Calculated properties

When Cl substituting for Se (next to 3 W) in NbWSe4 (space group P-6m2) (6.25% Cl) is calculated with PBE+D3(BJ), the near-Fermi-level density of states (DOS, window half-width ≈ 0.4 eV) is 0.383 states/eV per atom.
We ran DFT (PBEsol) on the (001) surface plane of titanium(IV) oxide-II (space group Pbcn) (12.2-Å-thick slab) and found that its electron affinity is 4.47 eV. When TiO2 (phase not stated) is measured, the electron affinity is 4 eV.